Formula  Theory  Work of separation (WoS) [J/m2]  Shortest film–substrate distance [Å]  Work function difference (ZrIr3 minus PrHg) [eV]
Pm-3m ZrIr3(111) on Pm-3m PrHg(111)  r2SCAN+rVV10  3.37  2.80  1.17